Computed values

formula & symmetry & theory & result \\
\hline
PbZrCa$_{2}$O$_{6}$ & #123 & DFT (PBE) & density 5.374 g/cm³; mean distance to the nearest neighbour 2.248 Å; lattice constant a 5.908 Å; lattice constant c 4.202 Å; mean distance from the Ca site to its 12 nearest neighbours 2.960 Å \\
Cd$_{5}$MgO$_{6}$ & #8 & DFT (PBE) & density 5.830 g/cm³; mean distance to the nearest neighbour 2.148 Å; lattice constant a 13.10 Å; lattice constant b 3.591 Å; lattice constant c 8.512 Å; β of the conventional cell 103.9 ° \\
PbTa$_{2}$Si & #31 & DFT (PBE) & density 12.46 g/cm³; mean distance to the nearest neighbour 2.580 Å; lattice constant a 3.615 Å; lattice constant b 7.477 Å; lattice constant c 5.890 Å; mean distance from the Ta site to its first shell of neighbours 2.720 Å \\
WTaS$_{2}$Se$_{2}$ & #187 & rev-vdW-DF2 & density 8.156 g/cm³; mean distance to the nearest neighbour 2.511 Å; lattice constant a 3.311 Å; lattice constant c 12.59 Å; mean distance from the W site to its 6 nearest neighbours 2.547 Å \\